Relaxed structures from a DFT study of RuCl(CO) adsorbed on Al/Ru-terminated RuAl(110)

They can include metastable forms and reference structures, such as a clean host or a free molecule. Learned potentials proposed many of the starting structures, and made any amorphous part.

A slab (Al32CClORu33), relaxed in rev-vdW-DF2 with the first 32 atoms held:
68
Lattice="10.3674 0 0 -3.4558 9.7744 0 0 0 22.5" pbc="T T F"
Ru 0.864 1.222 6
Al 3.456 1.222 6
Ru 6.048 1.222 6
Al 8.639 1.222 6
Al 0 3.665 6
Ru 2.592 3.665 6
Al 5.184 3.665 6
Ru 7.776 3.665 6
Ru -0.864 6.109 6
Al 1.728 6.109 6
Ru 4.32 6.109 6
Al 6.912 6.109 6
Al -1.728 8.553 6
Ru 0.864 8.553 6
Al 3.456 8.553 6
Ru 6.048 8.553 6
Al 0 0 8.116
Ru 2.592 0 8.116
Al 5.184 0 8.116
Ru 7.776 0 8.116
Ru -0.864 2.444 8.116
Al 1.728 2.444 8.116
Ru 4.32 2.444 8.116
Al 6.912 2.444 8.116
Al -1.728 4.887 8.116
Ru 0.864 4.887 8.116
Al 3.456 4.887 8.116
Ru 6.048 4.887 8.116
Ru -2.592 7.331 8.116
Al 0 7.331 8.116
Ru 2.592 7.331 8.116
Al 5.184 7.331 8.116
Ru 0.852 1.235 10.204
Al 3.444 1.204 10.202
Ru 6.036 1.217 10.2
Al 0.014 3.681 10.213
Ru 2.608 3.656 10.213
Al 5.195 3.7 10.23
Ru 7.779 3.665 10.224
Ru -0.886 6.118 10.211
Al 1.713 6.09 10.207
Ru 4.302 6.119 10.211
Al 6.882 6.079 10.234
Ru 0.879 8.541 10.209
Ru 6.054 8.546 10.209
Al -1.717 8.568 10.212
Al 3.473 8.571 10.22
Al 8.635 1.21 10.255
Al 6.789 2.443 12.238
Ru 2.624 0 12.314
Al 5.203 0.008 12.338
Al 1.685 2.43 12.339
Ru 4.248 2.442 12.268
Al -1.635 4.89 12.337
Ru 0.91 4.884 12.318
Al 3.477 4.915 12.326
Al -0.012 7.326 12.339
Ru 2.562 7.346 12.274
Al 5.144 7.345 12.311
Ru 7.76 7.341 12.265
Al -3.405 9.761 12.296
Ru 9.495 2.407 12.402
Ru 4.354 9.768 12.414
Ru 6.062 4.924 12.488
C 8.316 1.784 13.925
Ru 7.7 3.624 14.17
O 8.115 0.706 14.518
Cl 6.215 5.303 14.893

A slab (Al32CClORu33), relaxed in rev-vdW-DF2 with the first 32 atoms held:
68
Lattice="10.3674 0 0 -3.4558 9.7744 0 0 0 22.5" pbc="T T F"
Ru 0.864 1.222 6
Al 3.456 1.222 6
Ru 6.048 1.222 6
Al 8.639 1.222 6
Al 0 3.665 6
Ru 2.592 3.665 6
Al 5.184 3.665 6
Ru 7.776 3.665 6
Ru -0.864 6.109 6
Al 1.728 6.109 6
Ru 4.32 6.109 6
Al 6.912 6.109 6
Al -1.728 8.553 6
Ru 0.864 8.553 6
Al 3.456 8.553 6
Ru 6.048 8.553 6
Al 0 0 8.116
Ru 2.592 0 8.116
Al 5.184 0 8.116
Ru 7.776 0 8.116
Ru -0.864 2.444 8.116
Al 1.728 2.444 8.116
Ru 4.32 2.444 8.116
Al 6.912 2.444 8.116
Al -1.728 4.887 8.116
Ru 0.864 4.887 8.116
Al 3.456 4.887 8.116
Ru 6.048 4.887 8.116
Ru -2.592 7.331 8.116
Al 0 7.331 8.116
Ru 2.592 7.331 8.116
Al 5.184 7.331 8.116
Ru 0.868 1.228 10.201
Al 3.462 1.233 10.204
Ru 6.054 1.218 10.214
Al -0.009 3.65 10.223
Ru 2.586 3.671 10.216
Al 5.192 3.671 10.229
Ru 7.775 3.669 10.206
Ru -0.852 6.106 10.202
Al 1.735 6.122 10.204
Ru 4.327 6.096 10.193
Al -1.732 8.528 10.222
Al 3.436 8.543 10.203
Ru 0.851 8.559 10.213
Ru 6.048 8.562 10.215
Al 8.641 1.237 10.253
Al 6.925 6.119 10.261
Al 5.032 7.337 12.239
Al 5.215 0.026 12.344
Al 1.717 2.425 12.342
Ru 4.295 2.456 12.298
Al 6.863 2.487 12.306
Al -1.649 4.853 12.272
Ru 0.914 4.875 12.279
Al 3.492 4.901 12.344
Al -0.047 7.295 12.336
Ru 2.519 7.343 12.312
Al -3.323 9.759 12.266
Ru -0.799 9.762 12.28
Ru 7.778 0.047 12.391
Ru 9.476 2.434 12.414
Ru 6.097 4.921 12.39
Ru 7.751 7.303 12.458
C 8.965 0.617 13.933
Ru 6.005 8.502 14.119
O 9.172 1.697 14.517
Cl 6.915 6.261 14.505

A slab (Al32CClORu33, net moment 0.4 μB), relaxed in rev-vdW-DF2 with the first 32 atoms held:
68
Lattice="10.3674 0 0 -3.4558 9.7744 0 0 0 22.5" pbc="T T F"
Ru 0.864 1.222 6
Al 3.456 1.222 6
Ru 6.048 1.222 6
Al 8.639 1.222 6
Al 0 3.665 6
Ru 2.592 3.665 6
Al 5.184 3.665 6
Ru 7.776 3.665 6
Ru -0.864 6.109 6
Al 1.728 6.109 6
Ru 4.32 6.109 6
Al 6.912 6.109 6
Al -1.728 8.553 6
Ru 0.864 8.553 6
Al 3.456 8.553 6
Ru 6.048 8.553 6
Al 0 0 8.116
Ru 2.592 0 8.116
Al 5.184 0 8.116
Ru 7.776 0 8.116
Ru -0.864 2.444 8.116
Al 1.728 2.444 8.116
Ru 4.32 2.444 8.116
Al 6.912 2.444 8.116
Al -1.728 4.887 8.116
Ru 0.864 4.887 8.116
Al 3.456 4.887 8.116
Ru 6.048 4.887 8.116
Ru -2.592 7.331 8.116
Al 0 7.331 8.116
Ru 2.592 7.331 8.116
Al 5.184 7.331 8.116
Ru 0.871 1.217 10.203
Al 3.458 1.229 10.208
Ru 6.054 1.215 10.21
Al 8.658 1.248 10.233
Al -0.018 3.639 10.233
Ru 2.579 3.672 10.212
Al 5.177 3.665 10.217
Ru 7.78 3.662 10.234
Ru -0.856 6.106 10.21
Al 1.739 6.121 10.211
Ru 4.33 6.101 10.223
Al 6.909 6.114 10.221
Al -1.734 8.549 10.208
Al 3.448 8.538 10.211
Ru 0.856 8.558 10.202
Ru 6.037 8.563 10.211
Al 0.019 0.025 12.308
Al 5.185 0.008 12.335
Al 1.711 2.418 12.309
Ru 4.267 2.447 12.293
Al 6.855 2.417 12.315
Al -1.718 4.947 12.317
Ru 0.89 4.887 12.271
Al 3.446 4.905 12.337
Al -0.006 7.327 12.336
Al 5.164 7.335 12.336
Ru -2.61 7.382 12.293
Ru 2.564 7.351 12.315
Ru -0.839 9.757 12.293
Ru 4.328 9.751 12.271
Ru 9.49 2.453 12.467
Ru 6.008 4.918 12.459
Ru 7.788 3.65 14.199
C 6.192 4.856 14.413
Cl -0.744 2.345 14.893
O 5.852 5.149 15.515

A slab (Al32CClORu33), relaxed in rev-vdW-DF2 with the first 32 atoms held:
68
Lattice="10.3674 0 0 -3.4558 9.7744 0 0 0 22.5" pbc="T T F"
Ru 0.864 1.222 6
Al 3.456 1.222 6
Ru 6.048 1.222 6
Al 8.639 1.222 6
Al 0 3.665 6
Ru 2.592 3.665 6
Al 5.184 3.665 6
Ru 7.776 3.665 6
Ru -0.864 6.109 6
Al 1.728 6.109 6
Ru 4.32 6.109 6
Al 6.912 6.109 6
Al -1.728 8.553 6
Ru 0.864 8.553 6
Al 3.456 8.553 6
Ru 6.048 8.553 6
Al 0 0 8.116
Ru 2.592 0 8.116
Al 5.184 0 8.116
Ru 7.776 0 8.116
Ru -0.864 2.444 8.116
Al 1.728 2.444 8.116
Ru 4.32 2.444 8.116
Al 6.912 2.444 8.116
Al -1.728 4.887 8.116
Ru 0.864 4.887 8.116
Al 3.456 4.887 8.116
Ru 6.048 4.887 8.116
Ru -2.592 7.331 8.116
Al 0 7.331 8.116
Ru 2.592 7.331 8.116
Al 5.184 7.331 8.116
Ru 0.858 1.212 10.241
Al 3.442 1.22 10.229
Ru 6.039 1.236 10.205
Al 8.628 1.212 10.206
Al 0.024 3.676 10.233
Ru 2.597 3.66 10.222
Al 5.186 3.679 10.225
Ru 7.785 3.652 10.197
Ru -0.885 6.113 10.241
Al 1.724 6.075 10.232
Ru 4.306 6.122 10.214
Al 6.889 6.082 10.178
Al -1.719 8.548 10.207
Ru 6.066 8.545 10.211
Ru 0.886 8.567 10.194
Al 3.477 8.575 10.203
Al 0.191 7.317 12.205
Al 5.16 0.012 12.319
Ru 7.744 0.023 12.316
Ru 4.327 2.444 12.299
Ru 9.482 2.426 12.284
Al 6.892 2.479 12.348
Al 8.634 4.845 12.318
Ru 6.068 4.929 12.307
Ru 2.697 7.334 12.275
Al 5.23 7.371 12.346
Al 6.854 9.771 12.329
Al 1.732 2.424 12.357
Ru 0.883 4.84 12.408
Al 3.471 4.869 12.352
Ru 7.786 7.293 12.367
Ru -0.945 9.742 12.473
Ru -1.142 7.66 14.154
C -1.173 9.685 14.455
Cl -0.175 5.555 14.673
O 2.244 0.501 15.483

A slab (Al32CClORu33), relaxed in rev-vdW-DF2 with the first 32 atoms held:
68
Lattice="10.3674 0 0 -3.4558 9.7744 0 0 0 22.5" pbc="T T F"
Ru 0.864 1.222 6
Al 3.456 1.222 6
Ru 6.048 1.222 6
Al 8.639 1.222 6
Al 0 3.665 6
Ru 2.592 3.665 6
Al 5.184 3.665 6
Ru 7.776 3.665 6
Ru -0.864 6.109 6
Al 1.728 6.109 6
Ru 4.32 6.109 6
Al 6.912 6.109 6
Al -1.728 8.553 6
Ru 0.864 8.553 6
Al 3.456 8.553 6
Ru 6.048 8.553 6
Al 0 0 8.116
Ru 2.592 0 8.116
Al 5.184 0 8.116
Ru 7.776 0 8.116
Ru -0.864 2.444 8.116
Al 1.728 2.444 8.116
Ru 4.32 2.444 8.116
Al 6.912 2.444 8.116
Al -1.728 4.887 8.116
Ru 0.864 4.887 8.116
Al 3.456 4.887 8.116
Ru 6.048 4.887 8.116
Ru -2.592 7.331 8.116
Al 0 7.331 8.116
Ru 2.592 7.331 8.116
Al 5.184 7.331 8.116
Ru 0.872 1.218 10.216
Al 3.466 1.232 10.204
Ru 6.058 1.212 10.213
Al 8.648 1.231 10.204
Al 5.182 3.643 10.204
Al 0.003 3.675 10.229
Ru 2.577 3.668 10.193
Ru 7.769 3.67 10.214
Ru -0.86 6.109 10.206
Ru 4.329 6.113 10.216
Al -1.739 8.539 10.223
Al 3.434 8.54 10.222
Ru 0.858 8.562 10.202
Ru 6.052 8.558 10.201
Al 1.733 6.124 10.261
Al 6.926 6.116 10.254
Al 3.512 4.746 12.239
Ru 2.565 0.043 12.279
Ru 7.743 0.057 12.279
Ru -0.844 2.423 12.299
Ru 4.355 2.378 12.312
Al 1.728 2.483 12.344
Al 6.925 2.482 12.344
Al -1.67 4.855 12.307
Al -0.058 7.394 12.272
Al 5.125 7.451 12.266
Al 1.711 9.717 12.336
Al 6.899 9.757 12.342
Ru 0.88 4.946 12.389
Ru 6.091 4.905 12.392
Ru 7.777 7.301 12.414
Ru 2.574 7.298 12.459
C 6.233 6.214 13.934
Ru 4.286 6.052 14.12
Cl 1.871 6.167 14.507
O 7.183 6.768 14.518
